Simulation summary

* LiCl(100) deposited on CuBSe2(110): r²SCAN+rVV10 with HSE06 band edges valence band offset (film relative to the substrate) -2.29 eV, conduction band offset (film relative to the substrate) 3.25 eV
* Cmcm NaAlF4(010) on P2/c ScNbO4(110): r²SCAN+rVV10 with HSE06 band edges valence band offset (film relative to the substrate) -2.68 eV, conduction band offset (film relative to the substrate) 1.48 eV
* Fm-3m BaO(100) on P63/mmc MoSe2(0001): r²SCAN+rVV10 with HSE06 band edges valence band offset (film relative to the substrate) 0.232 eV, conduction band offset (film relative to the substrate) 2.06 eV
* C2/m AlNbO4(001) on P-3m1 CaMg2As2(0001): r²SCAN+rVV10 with HSE06 band edges valence band offset (film relative to the substrate) -4.52 eV, conduction band offset (film relative to the substrate) -1.25 eV
* TiPtSn(110) deposited on cubic ZrO2(110): r²SCAN+rVV10 with HSE06 band edges valence band offset (film relative to the substrate) 3.46 eV, conduction band offset (film relative to the substrate) -0.332 eV
* MgO(100) deposited on CdTe(100): r²SCAN+rVV10 with HSE06 band edges valence band offset (film relative to the substrate) -2.10 eV, conduction band offset (film relative to the substrate) 3.30 eV
* P-421m BaTe3(001) on Pnma Sb2Se3(101): r²SCAN+rVV10 with HSE06 band edges valence band offset (film relative to the substrate) 0.114 eV, conduction band offset (film relative to the substrate) 0.156 eV
* AlAs(111)B deposited on Zn3Mo2O9(001), coincidence cell 2: r²SCAN+rVV10 with HSE06 band edges valence band offset (film relative to the substrate) 2.09 eV, conduction band offset (film relative to the substrate) -0.338 eV